- LaNbF$_{7}$ (lanthanum niobium fluoride) (P1): r²SCAN+rVV10 magnetization M 0.00 μ_B/atom